Calculated properties

Crystal, experimental value, Functional, E_f [eV/atom]
scheelite-type lanthanum orthoarsenate, LaAsO4 (P21/c): formation enthalpy = -1556.9 kJ/mol (298 K), HSE06, -2.5